Computed values

gas-phase reaction Ti(SiH3)(NMe2)3 → Ti(NMe2)3 + SiH3 | PBE0-D3(BJ) | Ti-L bond length in the reactant (L = leaving ligand, bound through Si): 2.607 angstrom | summed Wiberg-Mayer bond order to the departing ligand: 0.78 | relaxed force constant of the breaking bond: 101 N/m | sum of Bader atomic charges over the leaving ligand in the reactant: -0.48 e | De (frozen fragment geometries): 270 kJ mol⁻¹